Computed values

Within HSE, Y2TaP3O in Immm, orthorhombic is found to have a density of states N(E) averaged over approximately EF ± 0.2 eV of 0.043 states/eV per atom, a shear modulus (VRH average) of 57.82 GPa, a Young's modulus (Voigt–Reuss–Hill average) of 149.6 GPa, a Poisson's ratio (Hill) of 0.293, a longitudinal sound speed in the polycrystalline material of 5.921 km s⁻¹ and an aggregate shear-wave velocity VS of 3.202 km s⁻¹.